Calculated properties

the aqueous cleavage of the Ge-Se bond of GeH2(OH)-SeGeH3 (a cluster model of GeSe) by water (3 further explicit waters, in pure water, direct path with no adduct) was studied in ωB97M-V/SMD//B3LYP-D4 (remark: this method missed its lab check), where its Gibbs free energy of the reactant complex relative to the separated reactants at 25 °C equals 15.8 kJ/mol, its Gibbs energy of activation Δ‡G at 25 °C referenced to the separated reactants (Ge–O bond making, Ge–Se bond breaking, hydrogen transfer) equals 74.2 kJ/mol and its G(product complex) − G(separated reactants) at 25 °C equals 59.6 kJ/mol. Within PBEsol ΔSCF on r2SCAN+rVV10 geometries, an O atom (in HO3Ru; bonded to H and Ru, and to Ge of the surface) of reacted RuO4 (split into GeHO3Ru (with GeH from the slab, on Ge) and O (on Ge)) on Ge(100)-(2×1):H with H–Ge–Ge–H dimers (surface coverage 0.78 nm⁻²) (remark: its lab check passed, but had no case like this; other products may be lower; less sure, as electrons probably drifted into a level that the hole pulls down) is found to have an E_B(O 1s) (adsorbate-free surface E_vac = 0, calibrated to one experimental line) of 536.00 eV. A surface Mo atom (bonded to 10 Mo, and to N and C of the adsorbate; 0.1 Å above the adsorbate-free surface's top heavy atom) beside reacted SiH2(NEt2)2 (split into C8H21N2Si (on Mo) and H (on Mo)) on Mo(110) (clean surface) (surface coverage 0.65 nm⁻²) was studied in r2SCAN+rVV10 (remark: other products may be lower), where its smallest bond length d(Mo–Mo) equals 2.68 Å, its longest Mo–Mo bond equals 3.18 Å, its Mo–N bond length to the adsorbate equals 2.22 Å and its Mo–C bond length to the adsorbate equals 2.53 Å. Within harmonic transition-state theory on optB88-vdW//rev-vdW-DF2, HI* → H* + I* on the Si-terminated ZrSi₂(021) surface (c < a < b setting) (remark: the same calculation in rev-vdW-DF2 missed its lab check on barriers; the saddle is mainly another motion than the bond's breaking) is found to have a log10 of the forward rate constant in s⁻¹ at 200 °C of 11.4, a log10 of the forward rate constant in s⁻¹ at 300 °C of 11.7, a log10 of the forward rate constant in s⁻¹ at 400 °C of 11.9, a log10 of the site-normalized backward rate constant in s⁻¹ at unit coverages, 300 °C of -4.5 and a reactive sticking coefficient at 300 °C (log10) of -0.1.